Within ωB97X-D3(BJ), the protolysis reaction Al(CH3)2Cl(g) + (CH3)3CNH2(g) → Al((CH3)3CNH)(CH3)Cl(g) + CH4(g) is found to have a length of the new aluminum–nitrogen bond in the first reaction product of 1.76 Å, a Mayer bond index for the Al-N bond formed in the first product of 1.25, a q_Al (Hirshfeld, product 1) of 0.55 e, a H-C bond length in the second product (bond formed by the reaction) of 1.10 Å and a H-C Mayer BO (bond formed, product 2) of 1.00.

gas-phase Al(N(CH3)2)3 + HBr → Al(N(CH3)2)2Br + HN(CH3)2 was studied in ωB97X-D3(BJ), where its r(Al–N) of the reacting bond in the first reactant equals 1.78 Å, its BO_Mayer(Al–N) of the reacting bond in reactant 1 equals 1.11, its Hirshfeld charge of Al in the first reactant equals 0.58 e, its length of the hydrogen–bromine bond that reacts in the second reactant equals 1.42 Å and its Mayer bond order (MBO) of the reactive H–Br bond in the second reactant equals 0.99.